Calculated properties

| formula | space group | case | method | remark | result | measured |
|---|---|---|---|---|---|---|
| TaTi3C4 | Pm-3m | - | r2SCAN+SOC | - | density of states within about 0.2 eV of the Fermi level 0.210 states/eV per atom | - |
| lead zinc sulfide Pb3ZnS4 | Amm2 | - | MACE-MPA-0 (machine-learned potential) | - | lowest optical phonon at the zone centre (negative if imaginary) -93.60 cm⁻¹ | - |
| CaCd2Al2Se6 | P1 | - | r2SCAN | - | density 4.131 g/cm³; mean distance to the nearest neighbour 2.473 Å; lattice constant a 7.470 Å; lattice constant b 7.486 Å; lattice constant c 7.745 Å; mean distance from the Cd site to its 4 nearest neighbours 2.643 Å | - |
| ZnAl4As4S | R3m | +0.8% biaxial strain in the (0001) plane | r2SCAN | - | lowest optical phonon at the zone centre (negative if imaginary) 53.73 cm⁻¹; mean electronic relative permittivity 7.683; long-wavelength refractive index (mean over directions) 2.772 | - |
| intermetallic NbV2In3 | C2/m | - | PBEsol | - | density of states within about 0.2 eV of the Fermi level 0.844 states/eV per atom; shear modulus (Hill average) 52.56 GPa; Young's modulus (Hill average) 139.7 GPa; Poisson's ratio (Hill average) 0.329; longitudinal speed of sound in a polycrystal 4.919 km/s; transverse speed of sound in a polycrystal 2.484 km/s | - |
| Ga5InAs3Sb3 | P3m1 | - | PET-MAD-S 1.6 (machine-learned potential) | - | bulk modulus 55 GPa | - |
| Pb6S5Se | C2/m | - | HSE06 | - | calculated smallest direct gap 0.725 eV | - |
| Ca3SeC3 | Cmmm | uniaxially strained by +0.5% along [010] | HSE06 | - | calculated smallest direct gap 1.088 eV; energy relative to the unstrained cell 0.270 meV/atom; uniaxial stress, positive in tension 0.820 GPa | - |
| intermetallic MoPd3 | P63/mmc | - | HSE06 | doubtful: it includes the strain energy of another functional's geometry | formation energy -0.02 eV/atom | - |
| strontium lanthanum tantalum oxide Sr2LaTaO6 | R-3 | - | r2SCAN-L | doubtful | hole mass (harmonic mean over directions) 3.327 m_e | - |
| BeCdO2 | I-42d | +1% uniaxial strain along [100] | SCAN+rVV10 | - | volume 10.3 Å³/atom | - |
| intermetallic V2Nb5 | R-3m | - | r2SCAN | - | lowest optical phonon at the zone centre (negative if imaginary) 102.7 cm⁻¹ | - |
| Al4Te3SeAt4 | P1 | at 2 GPa | r2SCAN+D3(BJ) | - | volume 32.9 Å³/atom | - |
| ordered Cd0.8Zn0.2S | R3m | - | r2SCAN+D4 | - | mean electronic relative permittivity 5.508; long-wavelength refractive index (mean over directions) 2.347 | - |
| alpha-Ti | P63/mmc | +1% (10-10) biaxial strain | PBEsol+DMFT | - | calculated band gap 0.00 eV | unstrained Ti (P63/mmc): band gap = 0 eV (a metal, no gap) |
| CoRuAg | I4mm | - | BEEF-vdW | - | density of states within about 0.2 eV of the Fermi level 1.272 states/eV per atom; mean Fermi velocity 2.635 10⁵ m/s; spin polarisation near the Fermi level -5.11 %; largest spin moment on one atom 1.156 μB | - |